Computed values

BaCa2Br6 (P-31m), neutral Ba-on-Ca antisite, 27-atom cell, from the pure elements by PBEsol => ΔE_f -0.10 eV
CsAu₃S₂ (P3̄m1, no. 164), S-site Cl (ClS), substituted fraction x = 1/12 by HSE06 => average distance from the dopant site to its 3 nearest neighbors 3.166 Å, relative change in mean atomic volume 1.940 %
ScRh₂Pt (P4/mmm, no. 123), Rh-site Ag (AgRh), 25% Ag substitution by PBEsol+DMFT => largest persistent d-electron local moment in the paramagnet 0.110 μ_B, largest instantaneous d-electron local moment 1.234 μ_B
Co₃Ga(100) (I4/mmm, no. 139), t_film = 5.4 Å by PBEsol => density of electronic states g(E) within roughly 0.2 eV on either side of the Fermi level 1.530 states/eV per atom, spin polarization ratio near the Fermi energy -70.65 %, largest single-site spin moment (m_max) 1.768 μ_B
HfTiNbPd (P4mm, no. 99) by r2SCAN+D3(BJ)-ATM => V/N 17.5 A^3/atom
ScZn₂SbO₆ (R3, no. 146), neutral Sb antisite on the Sc site (SbSc), relative to the pure elements, supercell of 40 atoms by HSE06 (remark: doubtful: it includes the strain energy of another functional's geometry) => ΔE_f 8.00 eV
TiMo3N4 (P63/mmc), O substituting for N (next to 6 Mo), 1 in 16 by PBEsol => energy of substitution -0.94 eV
SnS(110) (I4/m, no. 87), t_film = 11.8 Å by r2SCAN => electron affinity (EA) 3.95 eV; vs observed: SnS (Pnma): electron affinity 3.65 eV (single crystal, 300 K, XPS and IPES)
Mg4PdZn2 (R-3m), (0001) surface, 21.6 Å film by PET-OMat-S (machine-learned potential) => specific surface energy 0.68 J m-2
Sr₂Ag₂In (P4/mbm, no. 127) by PBEsol => stiffness matrix element C33 44.04 GPa, stiffness matrix element C44 25.43 GPa, ν_VRH 0.354
Sc4FeCo3 (Fmmm) by PBEsol (remark: doubtful: it relaxed to a cell whose proportions differ from the given one's by over 8%) => density of electronic states g(E) within roughly 0.4 eV on either side of the Fermi level 0.826 states/eV per atom
Sc₈Ru₂Al (Cm, no. 8), Sc-site W (WSc) (5-fold site), substituted fraction x = 1/24 by HISS => density of electronic states g(E) within roughly 0.4 eV on either side of the Fermi level 0.508 states/eV per atom
CoPtCu₂(100) (I4/mmm, no. 139), t_film = 5.5 Å by PET-OMat-S (machine-learned potential) => specific surface energy 1.83 J m-2
Cu₄TeSe₅ (Pmmn, no. 59), neutral Se monovacancy (VSe) (next to 4 Cu), 40-atom supercell by PBEsol => density of electronic states g(E) within roughly 0.4 eV on either side of the Fermi level 0.500 states/eV per atom
OsAlO4 (P21/c) by r2SCAN => reflectance (589 nm) 18.20 %, real part of the complex refractive index at 589 nm 2.371, imaginary part of the refractive index at 589 nm 0.481, real part of the complex refractive index at 193 nm 2.068, imaginary part of the refractive index at 193 nm 0.414
HfNb2Ge (Cmcm) by PBEsol => formation enthalpy -0.48 eV/atom
MgZr3Ni8 (Cm), neutral Zr vacancy (next to 3 Mg, 12 Ni and 1 Zr), 36-atom cell by HSE06 => density of electronic states g(E) within roughly 0.4 eV on either side of the Fermi level 0.530 states/eV per atom
Ti₃MoFe₂ (P4/mmm, no. 123) by mBEEF => calculated energy band gap 0.00 eV
Cd₂Zn₄S₃Te₃ (P3m1, no. 156), Cd-site Hg (HgCd) (next to 3 S and 1 Te), substituted fraction x = 1/8 by r2SCAN => energy of substitution 1.10 eV
CdPSe₂S (C2/m, no. 12) by rVV10 => V/N 24.8 A^3/atom
SnGeS₃ (P2₁/c, no. 14), 2D form, 1 ML by r2SCAN+rVV10 => E_vac − E_VBM 5.86 eV
ScPdAuAg(100) (I4̄m2, no. 119), t_film = 6.0 Å by r2SCAN+D3(BJ) => density of electronic states g(E) within roughly 0.2 eV on either side of the Fermi level 0.787 states/eV per atom
Zr₄AlAs (P4/mcc, no. 124) by LDA => density of electronic states g(E) within roughly 0.4 eV on either side of the Fermi level 0.685 states/eV per atom
La₈PdSn₂(001) (C2/m, no. 12), t_film = 12.9 Å by HSE06 => work function 3.05 eV
cubic K₃Bi, Bi-site Sb (SbBi), substituted fraction x = 1/8 by HSE06 => energy of substitution -0.13 eV
ZrIr₅P (P4/mmm, no. 123), neutral P monovacancy (VP), relative to the pure elements, supercell of 28 atoms by PET-MAD-S 1.6 (machine-learned potential) => ΔE_f 4.49 eV
MgLaCu(101̄0) (P6̄2m, no. 189), t_film = 13.2 Å by r2SCAN => average nearest-neighbour interatomic distance 2.873 Å, distance between the top and bottom atomic planes of the slab 12.15 Å, minimum interatomic distance 2.684 Å
pyrochlore Ca₂Nb₂O₇, Nb-site Mo (MoNb), substituted fraction x = 1/8 by r2SCAN => unit cell dimension a 10.42 Å, average distance from the dopant site to its 6 nearest neighbors 1.953 Å, relative change in mean atomic volume -0.350 %
SnGe₇Se₃Te₅ (Pm, no. 6), neutral Ge monovacancy (VGe) (site 4 of 7), relative to the pure elements, supercell of 32 atoms by HSE06 (remark: doubtful: it includes the strain energy of another functional's geometry) => ΔE_f 0.53 eV
Nb₄InGaC₂ (P6̄m2, no. 187), neutral C monovacancy (VC), 32-atom supercell by r2SCAN => density of electronic states g(E) within roughly 0.4 eV on either side of the Fermi level 0.465 states/eV per atom
rock-salt YS (Fm-3m), (001) surface, 8.2 Å film by HSE06 (remark: doubtful: it includes the strain energy of another functional's geometry) => specific surface energy 0.56 J m-2
TaPtSe3Te (Cm), sheet, 2 layers by rev-vdW-DF2 (remark: doubtful) => work function 4.37 eV